Calculated properties

crystal & space group & case & method & remark & result \\
\hline
wurtzite AlN & P63mc & Ta on Al's site, net spin 2 μB at charge 0 and 3 μB at charge -1 & HSE06 hybrid DFT & - & (0/−) defect level above the top of the valence band 5.22 eV; (0/−) defect level below the bottom of the conduction band 0.37 eV \\
diamond cubic Si & - & O$_{\mathrm{i}}$–Se$_{\mathrm{Si}}$ complex, in its lowest form at each charge & HSE06 hybrid DFT & - & (+/0) defect level above the top of the valence band 0.94 eV; pressure derivative of the (+1/0) level position above the valence-band maximum -9 meV/GPa; pressure coefficient of the depth of the (+1/0) charge transition level below the conduction band edge -8 meV/GPa \\
alpha-GaN & - & As$_{\mathrm{N}}$–As$_{\mathrm{N}}$ complex, net spin 1 μB at charge +1 and 0 μB at charge 0 & HSE06 hybrid DFT & - & (+/0) defect level above the top of the valence band 1.25 eV; (+/0) defect level below the bottom of the conduction band 1.96 eV \\
4H-SiC & - & V$_{\mathrm{C}}$–B$_{\mathrm{C}}$ complex, on the quasi-cubic site of C and the quasi-cubic site of C, net spin 1 μB at charge 0 and 0 μB at charge -1 & HSE06 hybrid DFT & - & (0/−) defect level above the top of the valence band 1.98 eV; (0/−) defect level below the bottom of the conduction band 1.16 eV \\
Si$_2$CN$_4$ & Aea2 & Bi$_{\mathrm{C}}$ & G0W0 from r2SCAN + r2SCAN relaxation energies & spin-orbit coupling matters here, and is left out; the carriers may be the host's own; a charge may not be stable; the host's gap may be too narrow; not converged with the cell's size; not checked against measurements & (−/2−) defect level above the top of the valence band 5.22 eV \\